Simulation summary

Task: estimate the HSE06 result for a Ge substitutional on Ga neighboring a N substitutional on O in beta-Ga2O3 [C2/m, monoclinic] (lowest-energy configuration for each charge state) (remark: not checked against measurements).
Answer: lowest principal value of the force dipole tensor at defect charge q = 0 (positive when it dilates the crystal) -0.2 eV, P_2 (q = 0), elastic dipole tensor eigenvalue with P_1 ≤ P_2 ≤ P_3 (positive for expansion) 0.1 eV and largest principal value of the elastic dipole tensor in charge state 0 (positive for lattice expansion) 2.6 eV

Q: What does r²SCAN on r²SCAN+rVV10 geometries give for an antipolar Pbca Hf0.5Zr0.5O2 (001) slab in vacuum (6 cation layers) (indexed on a 10.0 × 5.2 × 5.1 Å cell, Hf and Zr in alternate planes, bare, doped with 1 Si for Hf per 53 Å² cell, dopants in the middle layers) (remark: not checked against measurements)?
A: The E_sol (α-cristobalite in, m-HfO2 out) is 2.213 eV per Si and the magnitude of the doping-induced change in the vacuum-level step is 0.03 eV.

Task: estimate the r²SCAN+rVV10 result for F (interstitial) at the commensurate heterointerface of NiAl(110) and two stacked graphene sheets (one solute atom per 1.04 nm², matched at 9:20 surface cells, rotated by 30°, graphene strained by 0.8% and -1.2%) (remark: not checked against measurements; an idealized interface, with no sites tried inside the graphene).
Answer: fracture-surface segregation energy of an interstitial solute relative to bulk NiAl, solute on the NiAl side (negative if bound) -3.83 eV

Task: estimate the HSE06 (partly with r²SCAN force constants) + T-matrix and Boltzmann transport result for interstitial As in 4H-SiC (neutral defect in 4H, 1 unpaired electron, isotropic average) (remark: the same calculation in r2SCAN missed its lab check; leaves out scattering by the defect's spin or reorientation; rough, as it's largely extrapolated to long waves; from a small supercell, whose images affect the defect strongly).
Answer: 300 K lattice thermal conductivity at a defect density of 1E21 cm-3 51.4 W/(m·K)

Task: estimate the HSE06 on r²SCAN+rVV10 geometries result for ZrO2 in the polar orthorhombic Pca2_1 structure with Al replacing 6.25% and Si replacing 3.12% of the cations, charge-balanced by vacancies on 1.56% of the O sites (zero pressure, single Zr29Al2SiO63 SQS realization, lowest switching path found with all atoms free to move independently, 32 f.u.) (remark: not checked against measurements; the polar phase is strongly distorted).
Answer: ΔE_sw (switching barrier) 82.5 meV per formula unit

Task: estimate the r²SCAN result for Sn at the Σ9 (221)[1-10] symmetric tilt grain boundary in fcc Rh (substituting for Rh 1.7 Å from the boundary plane, one solute atom per 0.87 nm²) (remark: this method missed its lab check).
Answer: dopant or impurity segregation energy, bulk Rh substitutional site as zero (negative if trapped) -0.25 eV

Task: estimate the r²SCAN with half a core hole result for an O atom (of a hydroxyl; neighbours Zn at 1.96 Å (which has 5 O), Zn at 2.11 Å (5 O), In at 2.26 Å (5 O); H at 0.974 Å; 0.97 Å from the defect) at interstitial H (charge +1; as a hydroxyl; nearest metals Zn at 2.3 Å, Zn at 2.4 Å, In at 2.5 Å, Ga at 2.7 Å and Ga at 3.4 Å) in low-density amorphous structure of InGaZnO4 at 5.53 grams per cubic centimetre (remark: such values missed their lab check; a learned potential made the glass).
Answer: O K-edge absorption onset shift relative to the same atom without the defect 2.48 eV and O K-edge NEXAFS centroid shift referenced to the same atom without the defect 1.41 eV

Q: What does r²SCAN give for a Mg substitutional on Ga neighboring an O substitutional on P in GaP (in the q = -2 charge state) (remark: such values missed their lab check, which had only other elements; one k-point can split like atoms by about 0.3 eV)?
A: The Ga 2p initial-state CLS (binding-energy scale, perfect-crystal reference) of one atom at a distance of 4.1 Å from the defect centre is -0.61 eV, the Ga 2p initial-state CLS (binding-energy scale, perfect-crystal reference) of one atom at a distance of 4.4 Å from the defect centre is -0.47 eV, the initial-state P 2p core-level binding energy shift relative to the pristine crystal, averaged over 2 atoms at 4.4 Å from the defect center (lower value of 2 inequivalent site types at that distance) is -0.85 eV, the initial-state ΔE_B(P 2p) w.r.t. perfect crystal (avg. of 2 atoms at r = 4.4 Å from defect center, higher-valued of 2 site types at this r) is -0.39 eV and the Ga 2p ΔBE (initial state, defective minus perfect crystal, 2-atom average at 4.5 Å from the defect center) is -0.72 eV.

Task: estimate the LAK on r²SCAN geometries result for an In atom (bonded to 5 O at 2.07 to 2.15 Å) in amorphous In-Ga-Zn oxide (In:Ga:Zn = 5:1:3) (defect-free, quenched sample 5) (remark: such values missed their lab check, which had only other elements; a learned potential made the glass).
Answer: ¹¹⁵In quadrupolar coupling constant C_Q 199 MHz

Q: What does r²SCAN molecular dynamics give for one impact of a neutral 50 eV Ar atom on rearranged form of amorphous SiO2 with F (incident at 30° from the normal, on a line that passes 1.24 Å from O 2.6 Å below the top and 1.90 Å from Si 4.0 Å below the top, slab at 0 K, depths below the host's highest atom, negative above it) (remark: one trajectory, not a mean; a learned potential made the glass)?
A: The ΔE_pot at 160 fs is 10.96 eV.

Task: estimate the r²SCAN ΔSCF on r²SCAN+rVV10 geometries result for a C atom (bonded to 3 H and Si) of intact adsorbed SiMeCl3 on clean (110) surface of molybdenum (0.89 nm⁻² coverage) (remark: not checked against measurements; at best metastable, as a reacted form is lower).
Answer: core-level C 1s binding-energy shift (relative to C bonded to 3 H and Si in gaseous SiMeCl3, after adding the adsorbate-free surface's work function) -1.23 eV, initial-state part of the C 1s shift (relative to C bonded to 3 H and Si in gaseous SiMeCl3, after adding the adsorbate-free surface's work function) 0.94 eV and final-state (screening) part of the C 1s shift (relative to C bonded to 3 H and Si in gaseous SiMeCl3, after adding the adsorbate-free surface's work function) -2.17 eV

Q: What does r²SCAN give for a Zn atom (bonded to 4 O; 3.58 Å from the defect) at an O vacancy holding one H (charge +1; as H on metal; the missing O was bonded to 2 In and 2 Zn; nearest metals Zn at 1.9 Å, In at 2.2 Å, In at 2.4 Å, Zn at 2.7 Å and Zn at 3.6 Å) in amorphous In-Zn oxide (In:Zn = 1:5) (remark: not checked against measurements; a learned potential made the glass; without the cell's charged background, about 0.2 eV higher per unit of positive charge; with the core hole its sign may differ)?
A: The ΔE_B(Zn 1s, initial state) with respect to the pristine-film Zn average is -0.19 eV and the Zn 1s binding energy shift without final-state effects, relative to the same atom in the absence of the defect is 0.00 eV.

Task: estimate the LDA result for sphalerite-structure GaN:(Mg,W) with 37.5 at.% Mg and 12.5 at.% W relative to all cations (zero stress, one Ga24Mg18W6N48 special quasirandom structure (SQS)) (remark: not checked against measurements).
Answer: ΔE vs. wurtzite (B4) -28.0 meV per formula unit

Q: What does optB86b-vdW give for an AbbA BccB bilayer of GaSe-type Ga2SSe with an Se/Se interface, atomic planes S-Ga-Ga-Se-Se-Ga-Ga-S from the bottom (stacking order: bottom → top, anions: uppercase) (remark: not checked against measurements)?
A: The dipole potential step (upper vacuum relative to lower vacuum) is -23.6 mV, the interlayer shear mode (SM) frequency for rigid layers is 14.0 cm⁻¹, the rigid-layer LBM frequency is 27.0 cm⁻¹ and the interlayer electrostatic potential difference (top minus bottom, averaged over each layer's atoms) is -23.2 mV.

Task: estimate the r²SCAN+rVV10 result for a Se vacancy with added NH near the interface of amorphous HfO2 on monolayer WSe2 (1.6 Å into the monolayer WSe2 from interface 1) (remark: one site in one model; this method missed its lab check).
Answer: N-H bond length, charge state 0 1.016 angstrom, harmonic N–H stretching wavenumber in charge state 0 3460 cm⁻¹, anharmonic N–H stretch-mode frequency at charge state 0 3287 cm⁻¹, N-D stretch frequency in the harmonic approximation, charge state 0 2528 cm⁻¹ and ν_anh(N-D), charge 0 2436 cm⁻¹

Q: What does BEEF-vdW on rev-vdW-DF2 geometries give for an ordered monolayer of the thiol C11H22S (R-SH → RS* + ½ H2, R = undec-10-enyl) on (111) face of bare gold (4.58 × 10¹⁴ molecules/cm², 1 per cell) (remark: not checked against measurements; without the herringbone reconstruction)?
A: The work function of the bare surface is 5.34 eV.

Task: estimate the r²SCAN on r²SCAN+rVV10 geometries result for an I atom (in I3Ti; bonded to Ti; accepting an H bond from N; one of 3 alike) of the adsorbed product of the step N-H* + TiI4 → N-TiI3* + HI on TiN(111) with a complete NH monolayer at the would-be N positions (1.08 nm⁻² coverage) (remark: an idealized termination; the product may have lower forms).
Answer: Bader charge on I in the ground state -0.51 e, QTAIM charge of I in the presence of the core hole, including the hole's charge 0.04 e, adsorbate Bader electron gain in the core-hole state (overstates charge transfer) 0.63 and spread of initial-state I 3d5/2 binding-energy shifts over like sites (maximum minus minimum) 0.33 eV

Q: What does PBEsol at r²SCAN's lattice give for Be on Ga's site next to interstitial F in wurtzite GaN [P63mc] (charge -1, Cs symmetry, local vibrational mode: the 3rd highest of 7, mostly of atoms other than the defect's F and Be) (remark: may lie within the host's longitudinal optical band)?
A: The harmonic wavenumber is 727 cm⁻¹.

Task: estimate the HISS result for Ga vacancy near the pseudomorphic Al0.25Ga0.75N/GaN(0001) interface (depth 3.6 Å in GaN, interface 1 = Ga-polar (0001) GaN meeting Al0.25Ga0.75N, 4 N nearest neighbours) (remark: one site in one model; a metastable level in HSE06; the defect moves or rebonds away from this site; a broken-symmetry spin state; the same calculation in HSE06 missed its lab check).
Answer: ε(+2/+1) − E_VBM, GaN 0.32 eV

Q: What does r²SCAN give for the 12 O atoms (those within 4 Å of the defect) at an O vacancy holding one H (charge +1; as H on metal; the missing O was bonded to 1 In and 2 Ga; nearest metals Ga at 1.6 Å, In at 2.3 Å, Ga at 2.7 Å, Ga at 2.9 Å and Ga at 3.2 Å) in amorphous In-Ga oxide (In:Ga = 1:5) (remark: not checked against measurements; a learned potential made the glass; includes a lasting rearrangement of the glass; without the cell's charged background, about 0.2 eV higher per unit of positive charge)?
A: The mean O 1s binding energy shift in the initial-state approximation, relative to the same atoms without the defect is 0.31 eV.

Task: estimate the r²SCAN+rVV10 result for the removal of one surface atom as GeCl4(g) on Si0.5Ge0.5(100)-2×1 with one H per dimer atom, post-adsorption of 3.3 HCl/nm² (A = 1.23 nm² per surface cell) (remark: not checked against measurements; a rebuilt layer, which a real surface needn't reach; an upper bound; one random arrangement of the alloy).
Answer: energy of removal at the most favourable site found, using surface ligands where any are needed 4.25 eV

Q: What does rev-vdW-DF2 give for the band of the Si-H stretch of SiH bonded to three Si (one mode per cell) at the reacting site after the step Si2H6(g) → Si2H5* + H* (at two neighbouring top atoms (bare Si and bare Si)) on otherwise H-saturated Si(111) surface (A_cell = 1.2 nm²) (remark: the product may have lower forms)?
A: The harmonic wavenumber is 2067 cm⁻¹.

Task: estimate the harmonic transition-state theory on optB88-vdW//rev-vdW-DF2 result for the surface dissociation step CH3CH(CH3)NC(CH2)NCH(CH3)CH3* + * → CH3CH(CH3)NC(CH)NCH(CH3)CH3* + H* on Co/Si-terminated CoSi2(110) (remark: the same calculation in rev-vdW-DF2 missed its lab check on barriers).
Answer: base-10 logarithm of the forward reaction rate constant in s⁻¹ at 200 °C 6.3, base-10 logarithm of the forward reaction rate constant in s⁻¹ at 300 °C 7.5, base-10 logarithm of the forward reaction rate constant in s⁻¹ at 400 °C 8.4 and log10 of the reverse rate constant in s⁻¹ at 300 °C, per site at unit coverages 6.2

Q: What does r²SCAN with semicore states give for an O atom (bonded to 1 In and 3 Zn at 1.93 to 2.23 Å) in amorphous In-Ga-Zn-O (In:Ga:Zn = 2:1:2) (pristine, quenched model 7) (remark: such values missed their lab check; a learned potential made the glass)?
A: The electric quadrupole coupling constant C_Q of the O-17 nucleus is -1.69 MHz.